{"compound": "orthorhombic Ta2Pt3S8", "space_group": "Pbam", "method": "r²SCAN, on the structure from r²SCAN", "optical relative permittivity at the r²SCAN level": 10.28}